Task: estimate the transition-state theory on r²SCAN+rVV10 result for the reaction Mo(PhEt)2 → Mo(PhEt)* + PhEt (Mo(PhEt)2 = bis(ethylbenzene)molybdenum) at a full inhibitor layer of acetic acid (bound by AcOH + NH2* → C2H3O2* + NH3; 4.3 per nm²), less one molecule per cell, on NH$_2$/NH-terminated amorphous Si$_3$N$_4$ (4.3 NH$_2$/nm², 4.3 NH/nm²) (in-plane cell area 1.16 nm², pressure of the gas 10 Pa) (remark: not checked against measurements; from a constrained structure, not a true saddle; its edge-sharing tetrahedra may be unusually reactive; one patch of a glass that a learned potential made; other bonds change too; the slab has a lower form; the true top may be higher; with estimated vibrations).
Answer: log₁₀ of the net reaction rate per surface site (s⁻¹) at 150 °C, side reactions ignored -15.6, log₁₀ of the net reaction rate per surface site (s⁻¹) at 250 °C, side reactions ignored -13.3 and log₁₀ of the net reaction rate per surface site (s⁻¹) at 350 °C, side reactions ignored -11.7

Q: What does transition-state theory on r²SCAN+rVV10 give for the reaction Hf(NMe2)4 → C8H23HfN4* + H* (by C-H scission; Hf(NMe2)4 = tetrakis(dimethylamido)hafnium) at a full inhibitor layer of butanethiol (bound by BuSH → C4H9S* + ½ H2; 6.1 per nm²), less one molecule per cell, on Co(0001) (clean surface) (in-plane cell area 1.47 nm², pressure of the gas 10 Pa) (remark: not checked against measurements; a surface atom is drawn up, over an unknown barrier; from a constrained structure, not a true saddle; the final products' energy is unknown; with estimated vibrations)?
A: The log₁₀ of the net reaction rate per surface site (s⁻¹) at 150 °C, side reactions ignored is -39.4, the log₁₀ of the net reaction rate per surface site (s⁻¹) at 250 °C, side reactions ignored is -32.9 and the log₁₀ of the net reaction rate per surface site (s⁻¹) at 350 °C, side reactions ignored is -28.5.

Task: estimate the transition-state theory on optB88-vdW//r²SCAN+rVV10 result for the reaction Ru(tmm)(CO)3 → Ru(tmm)(CO)2* + CO (Ru(tmm)(CO)3 = tricarbonyl(trimethylenemethane)ruthenium) at a full inhibitor layer of butylphosphonic acid (bound by BuPO3H2 + OH* → PC4H10O3* + H2O; 1.4 per nm²), less one molecule per cell, on amorphous WO3 with 4.1 OH per nm² (a model of tungsten's native oxide) (1.46 nm² cell, gas at 10 Pa) (remark: not checked against measurements; an unconfirmed saddle; one patch of a glass that a learned potential made; with estimated vibrations).
Answer: log₁₀ of the net reaction rate per surface site (s⁻¹) at 150 °C, side reactions ignored -8.5, log₁₀ of the net reaction rate per surface site (s⁻¹) at 250 °C, side reactions ignored -7.0 and log₁₀ of the net reaction rate per surface site (s⁻¹) at 350 °C, side reactions ignored -6.0

Task: estimate the transition-state theory on rev-vdW-DF2//r²SCAN+rVV10 result for the reaction AlH3(NMe3) → AlH2(NMe3)* + H* (AlH3(NMe3) = trihydrido(trimethylamine)aluminium) on Cu(111) (clean surface) (in-plane cell area 0.88 nm², pressure of the gas 10 Pa) (remark: this method missed its lab check on sticking probabilities; assumes that the H is carried off; no saddle was found).
Answer: log₁₀ of the net reaction rate per surface site (s⁻¹) at 150 °C, side reactions ignored 4.4, log₁₀ of the net reaction rate per surface site (s⁻¹) at 250 °C, side reactions ignored 4.4, log₁₀ of the net reaction rate per surface site (s⁻¹) at 350 °C, side reactions ignored 4.3 and log₁₀ of the net reaction rate per surface site (s⁻¹) at 450 °C, side reactions ignored 4.3

Task: estimate the transition-state theory on HSE06-D3(BJ)//r²SCAN+rVV10 result for the reaction O-H* + BuCCH → O-(BuCCH·H)* (BuCCH = 1-hexyne) on amorphous SiO$_2$ surface with an OH density of 4.1 nm⁻² (in-plane cell area 1.45 nm², pressure of the gas 10 Pa) (remark: r2SCAN+rVV10 missed its lab check on sticking probabilities; one patch of a glass that a learned potential made; the slab has a lower form).
Answer: log₁₀ of the net reaction rate per surface site (s⁻¹) at 150 °C, side reactions ignored -9.3, log₁₀ of the net reaction rate per surface site (s⁻¹) at 250 °C, side reactions ignored -7.8, log₁₀ of the net reaction rate per surface site (s⁻¹) at 350 °C, side reactions ignored -6.8 and log₁₀ of the net reaction rate per surface site (s⁻¹) at 450 °C, side reactions ignored -6.1

Q: What does transition-state theory on r²SCAN+rVV10 give for the reaction O-H* + Hf(NO3)4 → O-Hf(NO3)3* + HNO3 on amorphous HfO$_2$ surface with an OH density of 6.7 nm⁻² (in-plane cell area 1.19 nm², pressure of the gas 10 Pa) (remark: this method missed its lab check on sticking probabilities; a lower, reacted state exists; one patch of a glass that a learned potential made)?
A: The log₁₀ of the net reaction rate per surface site (s⁻¹) at 150 °C, side reactions ignored is 1.3, the log₁₀ of the net reaction rate per surface site (s⁻¹) at 250 °C, side reactions ignored is 3.4, the log₁₀ of the net reaction rate per surface site (s⁻¹) at 350 °C, side reactions ignored is 4.0 and the log₁₀ of the net reaction rate per surface site (s⁻¹) at 450 °C, side reactions ignored is 4.0.

Task: estimate the transition-state theory on rev-vdW-DF2//r²SCAN+rVV10 result for the reaction Ru(PhEt)(Et-chd) → Ru(PhEt)* + Et-chd* (Ru(PhEt)(Et-chd) = (1-ethyl-1,4-cyclohexadiene)(ethylbenzene)ruthenium) at a full inhibitor layer of butanethiol (bound by BuSH → C4H9S* + ½ H2; 5.6 per nm²), less one molecule per cell, on bare (100) face of TiN (in-plane cell area 1.78 nm², pressure of the gas 10 Pa) (remark: not checked against measurements; a structure isn't fully relaxed; from a constrained structure, not a true saddle; the final products' energy is unknown; the reference layer relaxed to a lower form; with estimated vibrations).
Answer: log₁₀ of the net reaction rate per surface site (s⁻¹) at 150 °C, side reactions ignored -54.2, log₁₀ of the net reaction rate per surface site (s⁻¹) at 250 °C, side reactions ignored -44.1 and log₁₀ of the net reaction rate per surface site (s⁻¹) at 350 °C, side reactions ignored -37.2

Q: What does transition-state theory on optB88-vdW//r²SCAN+rVV10 give for the reaction [CHO2]* + HfCp(NMe2)3 → NMe2* + [CHO2]Hf(C5H5)(NMe2)2* (HfCp(NMe2)3 = (cyclopentadienyl)tris(dimethylamido)hafnium) at a full inhibitor layer of HCOOH (bound by HCOOH → CHO2* + ½ H2; 7.6 per nm²) on Ru(0001) (clean surface) (in-plane cell area 1.57 nm², pressure of the gas 10 Pa) (remark: not checked against measurements; a surface atom is drawn up, over an unknown barrier; from a constrained structure, not a true saddle; its electronic state is in doubt; the final products' energy is unknown; with estimated vibrations)?
A: The log₁₀ of the net reaction rate per surface site (s⁻¹) at 150 °C, side reactions ignored is -40.6, the log₁₀ of the net reaction rate per surface site (s⁻¹) at 250 °C, side reactions ignored is -34.2 and the log₁₀ of the net reaction rate per surface site (s⁻¹) at 350 °C, side reactions ignored is -29.8.

Q: What does transition-state theory on optB88-vdW//r²SCAN+rVV10 give for the reaction HfCl4 → HfCl3* + Cl* at a full inhibitor layer of benzotriazole (bound by benzotriazole → C6H5N3*; 2.0 per nm²) on W(110) (clean surface) (in-plane cell area 1.48 nm², pressure of the gas 10 Pa) (remark: not checked against measurements; the product can fall back, so it assumes a further step that takes 1 s; with estimated vibrations)?
A: The log₁₀ of the net reaction rate per surface site (s⁻¹) at 150 °C, side reactions ignored is 4.1, the log₁₀ of the net reaction rate per surface site (s⁻¹) at 250 °C, side reactions ignored is 2.7 and the log₁₀ of the net reaction rate per surface site (s⁻¹) at 350 °C, side reactions ignored is 0.1.

Q: What does transition-state theory on ωB97M-V//r²SCAN+rVV10 give for the reaction F* + MoOCl4 → MoOFCl4* (bound by one of its O in the place of that F) on a-Al$_2$O$_3$ with 7.2 F/nm² (in-plane cell area 1.11 nm², pressure of the gas 10 Pa) (remark: r2SCAN+rVV10 missed its lab check on sticking probabilities; includes a rearrangement of the surface; one patch of a glass that a learned potential made; the product can fall back, so it assumes a further step that takes 1 s; the slab has a lower form; with estimated vibrations)?
A: The log₁₀ of the net reaction rate per surface site (s⁻¹) at 150 °C, side reactions ignored is -11.5, the log₁₀ of the net reaction rate per surface site (s⁻¹) at 250 °C, side reactions ignored is -11.0, the log₁₀ of the net reaction rate per surface site (s⁻¹) at 350 °C, side reactions ignored is -11.5 and the log₁₀ of the net reaction rate per surface site (s⁻¹) at 450 °C, side reactions ignored is -12.0.

Q: What does transition-state theory on ωB97M-V//r²SCAN+rVV10 give for the reaction Ru(EtCp)(NC4H4) → RuC11H13N(H)* (in which the surface's O-H bond parts, with what it took from the surface in brackets; Ru(EtCp)(NC4H4) = (ethylcyclopentadienyl)(pyrrolyl)ruthenium) on amorphous TiO2 with 4.1 OH per nm² (1.46 nm² cell, gas at 10 Pa) (remark: r2SCAN+rVV10 missed its lab check on sticking probabilities; no saddle was found; one patch of a glass that a learned potential made; the product can fall back, so it assumes a further step that takes 1 s)?
A: The log₁₀ of the net reaction rate per surface site (s⁻¹) at 150 °C, side reactions ignored is -0.4, the log₁₀ of the net reaction rate per surface site (s⁻¹) at 250 °C, side reactions ignored is -0.3, the log₁₀ of the net reaction rate per surface site (s⁻¹) at 350 °C, side reactions ignored is -1.3 and the log₁₀ of the net reaction rate per surface site (s⁻¹) at 450 °C, side reactions ignored is -3.1.

Q: What does transition-state theory on optB88-vdW//r²SCAN+rVV10 give for the reaction Ru(dmpd)2 → Ru(dmpd)* + dmpd* (Ru(dmpd)2 = bis(2,4-dimethylpentadienyl)ruthenium) on amorphous MoO$_3$ with an OH density of 4.1 nm⁻², as a model of native Mo oxide (in-plane cell area 1.46 nm², pressure of the gas 10 Pa) (remark: r2SCAN+rVV10 missed its lab check on sticking probabilities; a structure isn't fully relaxed; from a constrained structure, not a true saddle; includes a surface proton's move; its electronic state is in doubt; one patch of a glass that a learned potential made; the product can fall back, so it assumes a further step that takes 1 s; with estimated vibrations)?
A: The log₁₀ of the net reaction rate per surface site (s⁻¹) at 150 °C, side reactions ignored is -18.9, the log₁₀ of the net reaction rate per surface site (s⁻¹) at 250 °C, side reactions ignored is -16.0, the log₁₀ of the net reaction rate per surface site (s⁻¹) at 350 °C, side reactions ignored is -16.3 and the log₁₀ of the net reaction rate per surface site (s⁻¹) at 450 °C, side reactions ignored is -16.5.

Q: What does transition-state theory on HSE06-D3(BJ)//r²SCAN+rVV10 give for the reaction MoCl5 → MoCl4* + Cl* on Cu$_2$O(100) with bridging OH at an areal density of 5.6/nm², standing in for copper's native oxide (in-plane cell area 1.43 nm², pressure of the gas 10 Pa) (remark: r2SCAN+rVV10 missed its lab check on sticking probabilities; a lower path may exist; a spin crossing wasn't calculated; an electron probably moves on adsorption; includes a rearrangement of the surface; its electronic state is in doubt; the product can fall back, so it assumes a further step that takes 1 s; the product is barely a minimum; with estimated vibrations)?
A: The log₁₀ of the net reaction rate per surface site (s⁻¹) at 150 °C, side reactions ignored is -4.8, the log₁₀ of the net reaction rate per surface site (s⁻¹) at 250 °C, side reactions ignored is -3.9, the log₁₀ of the net reaction rate per surface site (s⁻¹) at 350 °C, side reactions ignored is -3.2 and the log₁₀ of the net reaction rate per surface site (s⁻¹) at 450 °C, side reactions ignored is -2.8.

Q: What does transition-state theory on optB88-vdW//r²SCAN+rVV10 give for the reaction MoO2Cl2 → MoO2Cl* + Cl* at a full inhibitor layer of pivalic acid (bound by tBuCOOH → C5H9O* + O* + ½ H2; 2.6 per nm²) on bare Mo(110) (1.54 nm² cell, gas at 10 Pa) (remark: not checked against measurements; from a constrained structure, not a true saddle; the product can fall back, so it assumes a further step that takes 1 s; the top may be a constrained point on the way into the layer; with estimated vibrations)?
A: The log₁₀ of the net reaction rate per surface site (s⁻¹) at 250 °C, side reactions ignored is -3.8, the log₁₀ of the net reaction rate per surface site (s⁻¹) at 400 °C, side reactions ignored is -6.2 and the log₁₀ of the net reaction rate per surface site (s⁻¹) at 550 °C, side reactions ignored is -7.6.

Task: estimate the transition-state theory on rev-vdW-DF2//r²SCAN+rVV10 result for the reaction MoO2Cl2 → MoO2Cl* + Cl* at a full inhibitor layer of butanethiol (bound by BuSH + OH* → C4H9S* + H2O; 5.2 per nm²) on amorphous InGaZnO$_4$ surface with an OH density of 6.9 nm⁻² (in-plane cell area 1.16 nm², pressure of the gas 10 Pa) (remark: not checked against measurements; an unconfirmed saddle; one patch of a glass that a learned potential made; the product can fall back, so it assumes a further step that takes 1 s; the slab has a lower form; with estimated vibrations).
Answer: log₁₀ of the net reaction rate per surface site (s⁻¹) at 250 °C, side reactions ignored -16.8, log₁₀ of the net reaction rate per surface site (s⁻¹) at 400 °C, side reactions ignored -16.0 and log₁₀ of the net reaction rate per surface site (s⁻¹) at 550 °C, side reactions ignored -15.4

Task: estimate the transition-state theory on rev-vdW-DF2//r²SCAN+rVV10 result for the reaction C6H6N* + H2O → aniline + OH* at a full inhibitor layer of aniline (bound by aniline + OH* → C6H6N* + H2O; 3.6 per nm²) on wurtzite-structure (B4) CoO(0001) with 5.7 bridging OH per nm², standing in for the native oxide of cobalt (in-plane cell area 1.40 nm², pressure of the gas 10 Pa) (remark: r2SCAN+rVV10 missed its lab check on layers' densities and losses; includes a rearrangement of the surface; this method nearly closes the oxide's gap).
Answer: log₁₀ of the net reaction rate per surface site (s⁻¹) at 150 °C, side reactions ignored 1.9, log₁₀ of the net reaction rate per surface site (s⁻¹) at 250 °C, side reactions ignored 2.7, log₁₀ of the net reaction rate per surface site (s⁻¹) at 350 °C, side reactions ignored 3.3 and log₁₀ of the net reaction rate per surface site (s⁻¹) at 450 °C, side reactions ignored 3.5

Q: What does transition-state theory on HSE06-D3(BJ)//r²SCAN+rVV10 give for the reaction O-H* + Zr(NMe2)4 → O-Zr(NMe2)3* + HNMe2 (Zr(NMe2)4 = tetrakis(dimethylamido)zirconium) at a full inhibitor layer of bis(dimethylamino)dimethylsilane (bound by SiMe2(NMe2)2 + H* → SiC4H12N* + C2H7N; 2.3 per nm²) on monoclinic ZrO$_2$($\bar{1}$11), hydroxylated (4.5 bridging OH per nm²) (in-plane cell area 1.33 nm², pressure of the gas 10 Pa) (remark: not checked against measurements; from a constrained structure, not a true saddle; the final products' energy is unknown; the reference layer relaxed to a lower form; with estimated vibrations)?
A: The log₁₀ of the net reaction rate per surface site (s⁻¹) at 150 °C, side reactions ignored is -63.9, the log₁₀ of the net reaction rate per surface site (s⁻¹) at 250 °C, side reactions ignored is -53.3 and the log₁₀ of the net reaction rate per surface site (s⁻¹) at 350 °C, side reactions ignored is -46.1.